Relaxed structures from a DFT study of these cases:
- Ti on Si's site with added H near the interface of nitrided SiO2 on the polar faces of 4H-SiC
- Ti on Si's site near the interface of nitrided SiO2 on the polar faces of 4H-SiC

They can include metastable forms and reference structures, such as a clean host or a free molecule. Learned potentials proposed many of the starting structures, and made any amorphous part.

A periodic cell (C83H3N13O62Si121Ti, charge -4), relaxed in r2SCAN:
283
Lattice="11.0972 0 0 -0.4268 11.089 0 -0.4669 -0.38 26.8402" pbc="T T T"
C 8.064 0.711 0.485
C 1.999 2.068 0.725
C 3.27 7.285 0.718
C 0.207 7.957 0.712
N 4.93 1.446 0.846
C 10.119 2.956 0.803
C 6.338 6.496 0.777
N 5.378 9.468 0.791
C 1.206 5.061 0.875
N 8.355 8.8 0.914
N 2.459 10.254 0.95
N 10.554 10.965 0.9
N 7.088 3.577 0.985
N 4.178 4.31 0.974
N 9.244 5.829 1.005
Si 9.738 1.132 1.283
Si 3.735 2.615 1.349
Si 5.021 7.82 1.28
Si 2.003 8.586 1.338
Si 10.008 9.289 1.301
Si 6.947 10.161 1.321
Si 1.595 0.3 1.367
Si 6.628 1.672 1.404
Si 0.745 3.337 1.437
Si 8.73 4.127 1.432
Si 5.861 4.745 1.435
Si 2.936 5.525 1.439
Si 8.044 7.11 1.405
Si 4.338 10.816 1.41
Si -0.175 6.256 1.474
C 9.677 1.133 3.206
C 4.993 7.776 3.206
C 1.993 8.497 3.238
C 10.128 9.243 3.221
C 7.142 10.01 3.231
C 1.575 0.385 3.257
C 6.709 1.882 3.282
C 3.71 2.598 3.256
C 0.739 3.339 3.3
C 8.83 4.091 3.302
C 5.847 4.835 3.305
C 2.875 5.569 3.304
C -0.125 6.294 3.324
C 7.975 7.049 3.288
C 4.131 10.735 3.279
Si 6.282 0.145 3.821
Si 3.287 0.868 3.889
Si 0.292 1.602 3.881
Si 8.399 2.361 3.887
Si 5.434 3.098 3.9
Si 2.452 3.831 3.913
Si 10.536 4.568 3.919
Si 7.55 5.325 3.92
Si 4.582 6.068 3.906
Si 1.586 6.792 3.909
Si 9.679 7.547 3.908
Si 6.708 8.298 3.871
Si 3.708 9.016 3.866
Si 0.724 9.743 3.873
Si 8.834 10.48 3.853
C 6.279 0.142 5.775
C 3.291 0.88 5.788
C 0.298 1.611 5.778
C 8.416 2.356 5.786
C 5.43 3.101 5.789
C 2.444 3.838 5.797
C 10.541 4.579 5.798
C 7.552 5.327 5.808
C 4.576 6.067 5.801
C 1.583 6.791 5.801
C 9.684 7.542 5.798
C 6.691 8.283 5.785
C 3.712 9.005 5.779
C 0.728 9.74 5.777
C 8.839 10.488 5.766
Si 1.583 0.375 6.404
Si 9.689 1.116 6.401
Si 6.706 1.857 6.407
Si 3.733 2.604 6.406
Si 0.726 3.345 6.396
Si 8.828 4.086 6.407
Si 5.847 4.825 6.427
Si 2.873 5.564 6.421
Si -0.133 6.31 6.412
Si 7.974 7.054 6.423
Si 4.992 7.789 6.428
Si 2.008 8.514 6.418
Si 10.116 9.265 6.416
Si 7.123 10.009 6.408
Si 4.154 10.738 6.405
C 1.586 0.372 8.291
C 9.688 1.114 8.278
C 6.707 1.871 8.302
C 3.744 2.61 8.273
C 0.722 3.354 8.266
C 8.824 4.096 8.284
C 5.844 4.827 8.32
C 2.875 5.562 8.305
C -0.137 6.316 8.293
C 7.978 7.051 8.319
C 4.99 7.784 8.324
C 2.003 8.505 8.31
C 10.119 9.264 8.307
C 7.128 10 8.311
C 4.147 10.733 8.302
Si 7.983 0.638 8.944
Si 4.999 1.371 8.945
Si 2.037 2.115 8.856
Si 10.093 2.844 8.873
Si 7.127 3.595 8.941
Si 1.157 5.1 8.898
Si 9.263 5.812 8.937
Si 2.446 10.225 8.947
Si -0.127 -0.101 8.961
Si 4.142 4.32 8.971
Si 6.268 6.552 8.955
Si 3.285 7.281 8.968
Si 0.291 8.033 8.957
Si 8.413 8.78 8.955
Si 5.42 9.508 8.97
C 2.066 2.239 10.654
C 10.083 2.848 10.726
C 10.892 -0.116 10.823
C 7.971 0.651 10.84
C 5.004 1.377 10.835
C 7.136 3.606 10.84
C 1.149 5.132 10.766
C 9.267 5.809 10.842
C 2.507 10.131 10.8
C 4.153 4.315 10.88
C 6.271 6.549 10.852
C 3.28 7.255 10.878
C 0.276 8.03 10.871
C 8.412 8.768 10.851
C 5.42 9.502 10.871
Si 0.729 3.359 11.162
Si 9.709 1.136 11.443
Si 6.689 1.877 11.447
Si 8.861 4.07 11.439
Si 7.983 7.052 11.444
Si 3.68 2.539 11.523
Si 5.857 4.825 11.483
Si 2.851 5.528 11.492
Si -0.127 6.298 11.488
Si 4.984 7.769 11.495
Si 1.989 8.496 11.497
Si 10.12 9.309 11.491
Si 7.124 10.008 11.46
Si 4.091 10.768 11.514
Ti 1.719 0.483 11.556
C 0.752 3.297 12.897
C 9.716 1.177 13.343
C 6.678 1.887 13.331
C 8 7.061 13.32
C 3.696 2.659 13.44
C 8.904 4.056 13.365
C 5.911 4.837 13.405
C 2.82 5.515 13.434
C -0.132 6.256 13.448
C 4.971 7.72 13.427
C 1.965 8.501 13.407
C 10.118 9.311 13.419
C 7.128 10.013 13.356
C 4.161 10.691 13.408
C 1.554 0.425 13.79
Si 8.408 2.359 13.924
Si 2.223 3.746 13.922
Si -0.367 4.379 13.897
Si 7.661 5.332 13.922
Si 8.821 10.56 13.947
Si 6.263 0.147 13.966
Si 3.309 0.889 13.955
Si 0.358 1.817 13.973
Si 5.421 3.14 14.008
Si 9.678 7.588 13.963
Si 6.698 8.274 13.974
Si 3.695 8.986 13.957
Si 4.552 5.963 14.05
Si 1.563 6.734 14.077
Si 0.712 9.777 14.142
C 0.722 3.359 15.218
H 6.715 8.262 15.459
O 3.711 0.99 15.634
O 8.417 2.207 15.578
O 7.933 5.443 15.557
O 3.498 8.886 15.592
O 8.594 10.74 15.602
N 6.35 0.408 15.72
O 4.563 5.688 15.711
N 9.517 7.747 15.696
N 5.446 3.115 15.786
N 1.617 6.748 15.885
N 0.746 9.369 15.898
Si 7.965 0.763 16.187
Si 5.102 1.469 16.291
H 0.696 3.364 16.308
Si 2.14 8.382 16.311
Si 8.975 6.302 16.439
Si 5.023 4.494 16.726
Si -0.613 8.729 16.736
O 10.326 5.413 16.765
Si 0.598 6.218 17.192
O 7.98 0.876 17.778
O 3.919 3.929 17.832
O 6.105 5.177 17.753
O 8.213 6.771 17.766
O 0.017 7.635 17.782
O 2.615 8.329 17.847
O 4.963 1.525 17.93
O 9.746 9.639 17.871
Si 6.863 6.362 18.528
O 1.154 5.622 18.635
Si 4.012 2.578 18.73
O 5.945 7.692 18.693
O 0.273 0.637 18.814
O 2.528 1.958 18.915
Si 10.006 10.459 19.226
Si 7.635 0.397 19.262
O 2.06 10.389 19.324
O 6.039 10.352 19.315
Si 2.473 8.825 19.353
Si 1.73 0.719 19.523
Si 5.537 8.856 19.742
O 9.009 -0.227 19.813
O 7.415 5.849 19.956
Si 0.673 6.37 20.029
O 3.949 8.802 20.012
O 7.394 1.744 20.12
O 10.127 6.228 20.127
O 1.441 7.824 20.119
O 4.588 2.798 20.222
O -0.368 9.812 20.567
O 8.9 3.904 20.836
Si 8.788 5.537 20.756
O 1.451 0.862 21.128
O 6.238 8.467 21.137
Si 7.894 2.72 21.322
O 1.165 5.648 21.401
Si 5.102 2.613 21.739
Si 0.229 10.695 21.819
O 6.522 3.395 21.88
O 5.438 1.078 22.151
O 8.568 6.126 22.231
O 7.616 10.428 22.151
O 8.64 1.85 22.463
Si 6.619 9.217 22.504
O 10.538 0.1 22.731
O 3.96 3.115 22.747
O 1.278 9.938 22.79
Si 8.978 0.352 22.99
Si 1.271 5.792 23.01
O 5.321 9.822 23.238
O 2.316 6.94 23.441
O 7.347 8.161 23.436
Si 5.304 0.252 23.549
O 1.824 4.383 23.542
Si 7.727 6.604 23.51
O 6.396 5.701 23.664
O -0.122 6.136 23.732
O 3.739 0.239 23.871
Si 3.17 3.663 24.046
Si 2.048 10.381 24.167
O 8.647 0.031 24.541
O 4.577 7.31 24.609
O 6.188 0.88 24.754
O 4.199 4.679 24.756
Si 5.29 5.868 24.832
O 8.633 6.541 24.816
Si 2.989 7.529 24.792
O 2.583 9.069 24.903
O 1.499 0.153 25.101
O 2.631 2.534 25.057
Si 10.125 6.06 25.123
O -0.055 2.173 25.2
O 8.291 2.393 25.297
O 9.99 4.474 25.442
Si 7.649 0.885 25.534
Si 1.41 1.66 25.71
Si 9.736 2.922 25.84
O 2.545 6.706 26.113
O -0.283 7.157 26.118
O 6.109 5.892 26.2
H 0.79 4.688 26.626

A periodic cell (C83H3N13O62Si121Ti, charge -2), relaxed in r2SCAN:
283
Lattice="11.0972 0 0 -0.4268 11.089 0 -0.4669 -0.38 26.8402" pbc="T T T"
C 7.984 0.705 0.542
C 2.019 2.064 0.715
C 3.283 7.294 0.698
C 0.205 7.954 0.689
C 10.123 2.947 0.797
C 6.338 6.524 0.758
N 5.001 1.385 0.914
C 1.212 5.062 0.862
N 8.369 8.793 0.885
N 5.4 9.57 0.862
N 2.446 10.254 0.937
N 10.541 10.975 0.894
N 7.087 3.614 0.962
N 4.188 4.29 0.969
N 9.249 5.83 0.998
Si 9.725 1.142 1.313
Si 5.022 7.86 1.288
Si 1.99 8.556 1.337
Si 10.042 9.293 1.302
Si 7.097 10.015 1.26
Si 1.574 0.328 1.37
Si 6.678 1.906 1.353
Si 3.754 2.591 1.366
Si 0.757 3.338 1.428
Si 8.769 4.142 1.435
Si 5.839 4.784 1.439
Si 2.94 5.522 1.431
Si 8.048 7.082 1.409
Si 4.136 10.766 1.369
Si -0.161 6.255 1.47
C 1.574 0.385 3.249
C 9.678 1.139 3.211
C 6.706 1.863 3.238
C 4.989 7.779 3.199
C 1.989 8.503 3.23
C 10.122 9.243 3.209
C 7.126 10.036 3.183
C 4.139 10.74 3.249
C 3.709 2.597 3.255
C 0.742 3.34 3.29
C 8.826 4.095 3.296
C 5.852 4.836 3.299
C 2.878 5.571 3.292
C -0.125 6.295 3.315
C 7.974 7.063 3.277
Si 8.836 10.492 3.849
Si 6.275 0.147 3.876
Si 3.284 0.875 3.89
Si 0.296 1.608 3.887
Si 8.404 2.361 3.886
Si 5.424 3.099 3.897
Si 2.453 3.836 3.914
Si 10.54 4.57 3.92
Si 7.552 5.336 3.921
Si 4.58 6.068 3.909
Si 1.587 6.792 3.906
Si 9.684 7.546 3.906
Si 6.698 8.305 3.865
Si 3.708 9.014 3.868
Si 0.717 9.747 3.876
C 6.28 0.146 5.775
C 3.292 0.88 5.782
C 0.301 1.615 5.774
C 8.414 2.36 5.776
C 5.438 3.103 5.779
C 2.449 3.841 5.791
C 10.545 4.58 5.793
C 7.556 5.333 5.801
C 4.58 6.072 5.794
C 1.588 6.795 5.793
C 9.688 7.544 5.789
C 6.695 8.291 5.771
C 3.712 9.011 5.771
C 0.728 9.743 5.771
C 8.837 10.488 5.752
Si 1.583 0.377 6.406
Si 9.689 1.12 6.396
Si 6.709 1.869 6.415
Si 3.735 2.608 6.404
Si 0.73 3.348 6.4
Si 8.832 4.093 6.408
Si 5.852 4.831 6.426
Si 2.875 5.568 6.421
Si -0.129 6.312 6.412
Si 7.979 7.058 6.422
Si 4.994 7.793 6.425
Si 2.007 8.516 6.42
Si 10.117 9.265 6.414
Si 7.13 10.007 6.412
Si 4.146 10.738 6.413
C 1.586 0.375 8.287
C 9.685 1.117 8.268
C 6.704 1.872 8.301
C 3.745 2.613 8.267
C 0.725 3.356 8.266
C 8.825 4.098 8.278
C 5.846 4.83 8.312
C 2.876 5.566 8.299
C -0.136 6.319 8.287
C 7.979 7.054 8.312
C 4.991 7.787 8.316
C 2.004 8.511 8.308
C 10.118 9.266 8.299
C 7.129 10.003 8.304
C 4.147 10.735 8.3
Si 7.983 0.641 8.944
Si 4.996 1.374 8.945
Si 2.038 2.117 8.858
Si 10.093 2.846 8.871
Si 7.128 3.599 8.941
Si 1.158 5.104 8.898
Si 9.265 5.814 8.937
Si -0.131 -0.099 8.95
Si 4.143 4.327 8.963
Si 6.27 6.555 8.953
Si 3.285 7.285 8.967
Si 0.291 8.035 8.958
Si 8.414 8.78 8.954
Si 5.421 9.508 8.965
Si 2.444 10.229 8.95
C 2.074 2.231 10.661
C 10.083 2.848 10.72
C 10.887 -0.116 10.812
C 7.968 0.651 10.834
C 4.993 1.376 10.837
C 7.135 3.606 10.835
C 1.151 5.134 10.761
C 9.267 5.809 10.837
C 6.272 6.551 10.846
C 8.411 8.77 10.844
C 2.504 10.148 10.808
C 4.156 4.329 10.871
C 3.281 7.261 10.872
C 0.276 8.032 10.866
C 5.425 9.498 10.864
Si 0.729 3.361 11.16
Si 9.705 1.14 11.445
Si 6.689 1.88 11.448
Si 8.862 4.07 11.441
Si 7.984 7.052 11.445
Ti 1.67 0.474 11.541
Si 3.695 2.582 11.5
Si 5.863 4.83 11.485
Si 2.847 5.537 11.495
Si -0.127 6.299 11.491
Si 4.984 7.765 11.498
Si 1.986 8.498 11.499
Si 10.117 9.306 11.493
Si 7.128 10.008 11.463
Si 4.118 10.747 11.499
C 0.749 3.298 12.891
C 9.719 1.175 13.342
C 6.68 1.888 13.326
C 7.998 7.061 13.316
C 3.69 2.632 13.419
C 8.903 4.054 13.363
C 5.907 4.836 13.401
C 2.822 5.511 13.431
C -0.131 6.256 13.446
C 4.969 7.725 13.425
C 1.964 8.499 13.4
C 10.116 9.313 13.415
C 7.121 10.014 13.355
C 4.146 10.706 13.396
C 1.57 0.424 13.762
Si 8.41 2.359 13.928
Si 2.219 3.743 13.916
Si -0.367 4.379 13.898
Si 7.66 5.331 13.925
Si 6.261 0.154 13.966
Si 3.314 0.887 14.03
Si 0.36 1.818 13.967
Si 5.421 3.136 14.005
Si 9.677 7.588 13.966
Si 6.699 8.272 13.977
Si 3.688 8.987 13.954
Si 8.817 10.559 13.95
Si 4.551 5.965 14.054
Si 1.564 6.734 14.082
Si 0.712 9.771 14.138
C 0.729 3.353 15.213
H 6.714 8.262 15.46
O 8.415 2.204 15.579
O 7.936 5.443 15.553
O 3.492 8.904 15.585
O 8.59 10.74 15.601
N 6.346 0.412 15.717
O 3.707 0.989 15.67
O 4.559 5.688 15.708
N 9.512 7.749 15.693
N 5.431 3.116 15.777
N 1.625 6.757 15.882
N 0.741 9.375 15.889
Si 7.964 0.761 16.196
Si 5.112 1.477 16.311
H 0.708 3.354 16.303
Si 2.138 8.394 16.314
Si 8.981 6.298 16.439
Si 5.018 4.497 16.73
O 10.339 5.413 16.743
Si -0.618 8.733 16.735
Si 0.604 6.22 17.188
O 6.107 5.173 17.746
O 7.967 0.875 17.785
O 3.913 3.928 17.831
O 8.227 6.754 17.771
O 0.019 7.636 17.774
O 2.61 8.353 17.848
O 4.973 1.537 17.942
O 9.742 9.64 17.869
Si 6.873 6.349 18.531
O 1.158 5.621 18.626
Si 4.014 2.587 18.744
O 5.965 7.685 18.696
O 0.289 0.623 18.819
O 2.539 1.955 18.949
Si 10.008 10.453 19.227
Si 7.638 0.394 19.276
O 6.044 10.346 19.332
Si 2.48 8.823 19.365
O 2.077 10.389 19.369
Si 1.735 0.715 19.549
Si 5.546 8.844 19.745
O 9.015 -0.224 19.82
O 7.423 5.821 19.955
Si 0.679 6.363 20.024
O 3.958 8.778 20.014
O 7.405 1.738 20.144
O 10.135 6.217 20.131
O 1.445 7.816 20.12
O 4.605 2.824 20.228
O -0.378 9.796 20.573
Si 8.796 5.527 20.759
O 8.916 3.897 20.874
O 6.242 8.45 21.146
O 1.428 0.854 21.153
Si 7.908 2.712 21.346
O 1.177 5.635 21.396
Si 5.114 2.62 21.741
Si 0.213 10.676 21.825
O 6.537 3.385 21.911
O 5.427 1.075 22.148
O 8.567 6.142 22.227
O 7.6 10.425 22.172
O 8.644 1.84 22.501
Si 6.606 9.207 22.508
O 10.529 0.062 22.765
O 3.974 3.119 22.758
O 1.263 9.912 22.797
Si 8.973 0.334 23.009
Si 1.278 5.782 22.997
O 5.302 9.811 23.24
O 2.326 6.928 23.439
Si 5.279 0.242 23.53
Si 7.722 6.609 23.501
O 7.328 8.163 23.463
O 1.823 4.377 23.555
O 6.39 5.703 23.664
O -0.114 6.127 23.73
O 3.719 0.231 23.868
Si 3.175 3.662 24.044
Si 2.034 10.365 24.158
O 8.628 0.013 24.573
O 4.578 7.317 24.658
O 6.149 0.867 24.763
O 4.194 4.681 24.776
Si 5.287 5.867 24.828
O 8.628 6.532 24.815
Si 2.982 7.525 24.785
O 2.573 9.063 24.921
O 1.499 0.137 25.117
O 2.638 2.531 25.064
Si 10.12 6.05 25.103
O -0.063 2.156 25.199
O 8.268 2.368 25.34
O 9.978 4.465 25.447
Si 7.604 0.865 25.523
Si 1.412 1.655 25.69
Si 9.73 2.91 25.828
O 2.529 6.706 26.113
O -0.291 7.151 26.111
O 6.119 5.884 26.201
H 0.792 4.687 26.612

A periodic cell (C83H3N13O62Si121Ti, charge -1, net moment 1 μB), relaxed in r2SCAN:
283
Lattice="11.0972 0 0 -0.4268 11.089 0 -0.4669 -0.38 26.8402" pbc="T T T"
C 7.983 0.708 0.54
C 2.022 2.065 0.714
C 3.283 7.295 0.695
C 0.205 7.955 0.686
C 10.126 2.946 0.794
C 6.336 6.524 0.756
N 5.001 1.383 0.918
C 1.211 5.065 0.86
N 8.371 8.792 0.884
N 5.402 9.572 0.863
N 2.446 10.256 0.938
N 10.54 10.977 0.894
N 7.09 3.615 0.964
N 4.189 4.291 0.968
N 9.246 5.832 1
Si 9.726 1.141 1.31
Si 6.676 1.909 1.349
Si 5.023 7.86 1.286
Si 1.991 8.557 1.335
Si 10.042 9.295 1.298
Si 7.1 10.012 1.256
Si 1.573 0.329 1.364
Si 3.754 2.595 1.364
Si 0.76 3.339 1.427
Si 8.771 4.143 1.43
Si 5.837 4.784 1.435
Si 2.94 5.521 1.428
Si 8.045 7.083 1.406
Si 4.135 10.764 1.363
Si -0.162 6.257 1.466
C 1.574 0.384 3.247
C 9.679 1.14 3.209
C 6.706 1.862 3.235
C 4.989 7.78 3.198
C 1.989 8.503 3.228
C 10.122 9.245 3.207
C 7.125 10.035 3.182
C 4.138 10.739 3.247
C 3.709 2.597 3.255
C 0.741 3.341 3.289
C 8.826 4.096 3.292
C 5.851 4.836 3.297
C 2.878 5.57 3.291
C -0.123 6.295 3.312
C 7.976 7.064 3.276
Si 8.833 10.493 3.848
Si 6.273 0.147 3.879
Si 3.283 0.875 3.894
Si 0.296 1.611 3.887
Si 8.402 2.361 3.888
Si 5.424 3.097 3.897
Si 2.45 3.836 3.913
Si 10.541 4.569 3.92
Si 7.552 5.336 3.922
Si 4.578 6.069 3.909
Si 1.587 6.792 3.91
Si 9.686 7.544 3.906
Si 6.695 8.304 3.864
Si 3.706 9.013 3.868
Si 0.718 9.745 3.877
C 8.831 10.487 5.749
C 6.274 0.145 5.776
C 3.287 0.879 5.782
C 0.296 1.613 5.772
C 8.406 2.36 5.775
C 5.432 3.102 5.778
C 2.444 3.84 5.79
C 10.54 4.578 5.792
C 7.552 5.332 5.799
C 4.575 6.07 5.793
C 1.583 6.795 5.794
C 9.683 7.542 5.786
C 6.69 8.29 5.769
C 3.707 9.01 5.771
C 0.723 9.742 5.77
Si 1.578 0.377 6.409
Si 9.683 1.12 6.391
Si 6.703 1.867 6.417
Si 3.729 2.607 6.404
Si 0.727 3.345 6.402
Si 8.827 4.091 6.407
Si 5.848 4.83 6.424
Si 2.87 5.567 6.421
Si -0.134 6.311 6.413
Si 7.974 7.057 6.42
Si 4.989 7.791 6.424
Si 2.002 8.517 6.424
Si 10.112 9.262 6.41
Si 7.125 10.006 6.411
Si 4.139 10.736 6.415
C 1.581 0.376 8.287
C 9.678 1.118 8.258
C 6.7 1.87 8.303
C 3.742 2.613 8.267
C 0.723 3.353 8.268
C 8.821 4.097 8.276
C 5.844 4.83 8.309
C 2.872 5.566 8.298
C -0.139 6.318 8.286
C 7.975 7.052 8.309
C 4.987 7.785 8.314
C 2 8.512 8.311
C 10.113 9.261 8.29
C 7.125 10.001 8.302
C 4.141 10.734 8.303
Si -0.138 -0.101 8.935
Si 7.982 0.639 8.939
Si 4.989 1.372 8.942
Si 2.036 2.114 8.871
Si 10.091 2.845 8.866
Si 7.126 3.599 8.938
Si 1.154 5.103 8.898
Si 9.262 5.813 8.935
Si 6.268 6.554 8.95
Si 8.411 8.779 8.948
Si 4.141 4.329 8.954
Si 3.28 7.285 8.967
Si 0.287 8.034 8.954
Si 5.417 9.505 8.958
Si 2.435 10.232 8.966
C 2.081 2.241 10.673
C 10.084 2.846 10.714
C 10.872 -0.124 10.784
C 7.966 0.648 10.834
C 4.981 1.37 10.841
C 7.133 3.603 10.832
C 1.148 5.14 10.761
C 9.264 5.808 10.835
C 6.273 6.551 10.844
C 8.406 8.767 10.842
C 2.492 10.151 10.829
C 4.163 4.344 10.865
C 3.28 7.257 10.872
C 0.273 8.032 10.862
C 5.425 9.49 10.86
Si 0.733 3.364 11.154
Si 9.702 1.14 11.434
Si 6.686 1.877 11.448
Si 8.863 4.067 11.437
Si 7.983 7.05 11.445
Si 3.704 2.622 11.468
Si 5.867 4.833 11.483
Si 2.843 5.54 11.494
Si -0.13 6.3 11.49
Si 4.982 7.758 11.499
Si 1.988 8.497 11.499
Si 10.109 9.298 11.481
Si 7.126 10.005 11.463
Si 4.131 10.722 11.484
Ti 1.599 0.47 11.577
C 0.739 3.293 12.887
C 9.725 1.171 13.338
C 6.682 1.887 13.323
C 7.997 7.058 13.314
C 3.682 2.604 13.403
C 8.9 4.053 13.359
C 5.902 4.834 13.398
C 2.822 5.504 13.432
C -0.133 6.255 13.443
C 4.966 7.726 13.424
C 1.96 8.492 13.4
C 10.121 9.315 13.408
C 7.116 10.013 13.356
C 4.13 10.716 13.394
C 1.583 0.428 13.798
Si 8.413 2.358 13.926
Si 2.207 3.737 13.904
Si -0.371 4.381 13.897
Si 7.659 5.329 13.93
Si 6.259 0.161 13.964
Si 0.36 1.822 13.979
Si 5.422 3.129 13.998
Si 9.678 7.586 13.968
Si 6.698 8.268 13.979
Si 3.677 8.983 13.952
Si 8.818 10.556 13.95
Si 3.32 0.883 14.11
Si 4.549 5.966 14.056
Si 1.561 6.729 14.089
Si 0.717 9.764 14.149
C 0.722 3.361 15.21
H 6.711 8.259 15.461
O 8.419 2.199 15.573
O 7.936 5.441 15.553
O 3.487 8.91 15.582
O 8.594 10.736 15.598
N 6.35 0.415 15.715
O 3.715 0.993 15.72
O 4.555 5.687 15.704
N 9.508 7.752 15.691
N 5.425 3.123 15.767
N 1.626 6.753 15.882
N 0.738 9.369 15.891
Si 7.971 0.758 16.2
Si 5.136 1.489 16.332
H 0.705 3.366 16.3
Si 2.138 8.389 16.32
Si 8.981 6.298 16.44
Si 5.019 4.503 16.733
O 10.34 5.413 16.734
Si -0.622 8.731 16.74
Si 0.604 6.216 17.192
O 6.113 5.176 17.741
O 7.968 0.875 17.785
O 3.915 3.93 17.827
O 8.229 6.756 17.771
O 0.018 7.633 17.772
O 2.615 8.346 17.848
O 9.743 9.644 17.869
O 5.008 1.559 17.958
Si 6.876 6.351 18.534
O 1.159 5.617 18.625
O 5.967 7.685 18.695
O 0.3 0.623 18.816
Si 4.025 2.597 18.755
O 2.558 1.947 18.946
Si 10.015 10.457 19.228
Si 7.642 0.396 19.28
O 6.05 10.346 19.332
Si 2.486 8.819 19.368
O 2.082 10.384 19.363
Si 1.746 0.711 19.547
Si 5.551 8.844 19.745
O 9.023 -0.217 19.82
O 7.427 5.818 19.954
Si 0.684 6.358 20.027
O 3.964 8.777 20.015
O 7.408 1.741 20.146
O 10.141 6.216 20.132
O 1.449 7.811 20.119
O 4.609 2.846 20.236
O -0.372 9.796 20.571
Si 8.801 5.526 20.759
O 8.923 3.898 20.875
O 6.249 8.449 21.145
O 1.439 0.85 21.151
Si 7.916 2.713 21.348
O 1.184 5.629 21.397
Si 5.122 2.628 21.747
Si 0.22 10.674 21.823
O 6.546 3.386 21.919
O 5.426 1.079 22.145
O 8.57 6.144 22.228
O 7.603 10.427 22.172
O 8.652 1.84 22.503
Si 6.61 9.209 22.506
O 10.537 0.06 22.767
O 3.984 3.124 22.768
O 1.267 9.908 22.798
Si 8.981 0.334 23.004
Si 1.286 5.78 22.997
O 5.305 9.813 23.237
O 2.336 6.926 23.439
Si 5.279 0.242 23.524
Si 7.725 6.613 23.498
O 7.33 8.167 23.466
O 1.827 4.378 23.565
O 6.392 5.707 23.665
O -0.106 6.13 23.73
O 3.721 0.23 23.873
Si 3.182 3.666 24.049
Si 2.036 10.363 24.157
O 8.637 0.017 24.573
O 4.582 7.323 24.676
O 6.149 0.868 24.761
O 4.197 4.686 24.789
Si 5.292 5.87 24.828
O 8.63 6.535 24.815
Si 2.985 7.527 24.784
O 2.571 9.062 24.928
O 1.502 0.136 25.12
O 2.647 2.534 25.073
Si 10.122 6.054 25.096
O -0.056 2.163 25.203
O 8.267 2.372 25.342
Si 7.604 0.867 25.511
O 9.979 4.47 25.454
Si 1.419 1.655 25.684
Si 9.732 2.914 25.82
O 2.527 6.706 26.115
O -0.289 7.152 26.113
O 6.127 5.883 26.203
H 0.791 4.69 26.61
